yttrium zirconium nitride (YZr2N3) [P-3m1, No. 164] was studied in DFT (PBEsol), where its DOS within ~0.2 eV of EF equals 0.265 states/eV per atom, its arithmetic mean of the Voigt and Reuss shear moduli equals 159.0 GPa, its Hill Young's modulus EH equals 389.2 GPa, its C11 equals 435.7 GPa, its C12 equals 120.8 GPa and its C13 equals 144.6 GPa.
Within rMS-RPBEl, the (10-10) face of scandium silver telluride (Sc6AgTe2) [P-62m, No. 189] (20.2 Å film) is found to have a DOS within ~0.2 eV of EF of 1.165 states/eV per atom.
Within DFT (PBEsol), indium palladium antimonide (InPd4Sb3) [Imm2, No. 44] is found to have a DOS within ~0.2 eV of EF of 0.472 states/eV per atom.
C2 Hf1 N1 Ti2 [I4mm, No. 107] was studied in optB88-vdW, where its DOS within ~0.2 eV of EF equals 0.261 states/eV per atom.
The (1 0 0) face of Ba-Mg-In compound Ba2Mg6In [C2/m, No. 12] (5.3 Å film) was studied in DFT (PBEsol), where its DOS within ~0.2 eV of EF equals 0.870 states/eV per atom.
The (100) surface of Zr2MoGe2 [P4/mbm] (13.6 Å film) was studied in HISS+SOC, where its DOS within ~0.2 eV of EF equals 0.463 states/eV per atom.
Within r2SCAN meta-GGA, the (1 1 0) face of Ru-Co compound Ru2Co3 [Immm, No. 71] (8.4 Å film) is found to have a DOS within ~0.2 eV of EF of 0.758 states/eV per atom, a spin polarization near the Fermi level of -26.02 % and a highest spin magnetic moment among all atomic sites of 2.028 μ_B.
Within HSE06 hybrid DFT, the (1 0 0) face of Pt-Cu-Al compound PtCuAl4 [C2/m, No. 12] (13.4 Å film) is found to have a DOS within ~0.2 eV of EF of 0.332 states/eV per atom.
The (1 0 0) face of Y-Cu-Ga compound Y2Cu2Ga [C2/c, No. 15] (9.1 Å film) was studied in r2SCAN+rVV10, where its DOS within ~0.2 eV of EF equals 0.802 states/eV per atom.
Within DFT-LDA, the (0 0 1) face of Sn-Hg-Bi compound Sn2HgBi2 [P-1, No. 2] (5.7 Å film) (remark: doubtful) is found to have a DOS within ~0.2 eV of EF of 0.633 states/eV per atom.
Within DFT (PBEsol), a (100) film of NbFe4B2 (about 8 Å thick (on the ordered crystal's own axes), with Co for the outermost Fe) is found to have a DOS within ~0.2 eV of EF of 1.074 states/eV per atom, a spin polarization near the Fermi level of -3.30 % and a highest spin magnetic moment among all atomic sites of 0.869 μ_B.
Within HSE06 hybrid DFT, a slab model of the (001) surface of Co-Pt compound CoPt (about 7 Å thick, with Ni for the outermost Pt) is found to have a DOS within ~0.2 eV of EF of 0.293 states/eV per atom, a spin polarization near the Fermi level of -31.71 % and a highest spin magnetic moment among all atomic sites of 2.219 μ_B.
Within r2SCAN+rVV10, a sheet of SbSe2 [R-3m] (2 layers) is found to have a DOS within ~0.2 eV of EF of 0.640 states/eV per atom.
The (1 0 1) face of Y-Sc-Pd compound YSc4Pd5 [P4/mmm, No. 123] (13.0 Å film) was studied in r2SCAN meta-GGA, where its DOS within ~0.2 eV of EF equals 0.587 states/eV per atom.
As1 Au1 C2 Ta4 [P-6m2, No. 187] was studied in HSE06 hybrid DFT, where its DOS within ~0.2 eV of EF equals 0.237 states/eV per atom.
Within r2SCAN meta-GGA, the (1 0 0) face of Zr-In-Ga compound ZrIn2Ga [I4/mmm, No. 139] (8.2 Å film) is found to have a DOS within ~0.2 eV of EF of 0.720 states/eV per atom.